First-principles data

HSE run on CsTl2Fe3O6 (cesium thallium iron oxide) [P321] finished: theoretical E_g (direct) = 3.56 eV
r²SCAN+DMFT at 600 K with J = 0.3 eV and a fixed double counting, paramagnetic run on Li2Mg3VMo6N12 [P-31m], j: 0.3, double counting: fixed, bands: r2scan, kelvin: 600 finished: gap in the paramagnetic DMFT spectral function = 0.0 eV, max. long-lived local moment m_z (DMFT, PM phase) = 0.80 μ_B, max. local √⟨m_z²⟩ (DMFT) = 1.65 μ_B
r²SCAN run on Fe3Co4 [R-3], (14-50) surface finished: work function Φ = 4.89 eV
r²SCAN run on Mn3FeB16 (manganese iron boride) [P2/m] finished: shear elastic modulus = 236 GPa, Young's modulus = 553 GPa
r²SCAN+U run on Cr4Ti5Si3O20 [P1] (remark: not an altermagnet) finished: maximum spin polarization of the current over all directions = 0.00 %, maximum altermagnetic spin splitting = 0.00 eV, mean altermagnetic spin-splitting energy ⟨ΔE⟩ = 0.000 eV
r²SCAN run on intermetallic AcPtBi [P63/mmc] finished: relative energy of the half-Heusler phase = -8 meV/atom
r²SCAN run on BaSrLaMnSiHF4 [R3m] finished: E_form = -2.69 eV/atom
r²SCAN run on Nb2Mn2Fe2Si5 (niobium manganese iron silicide) [Ibam] finished: average volume per atom = 12.9 Å³/atom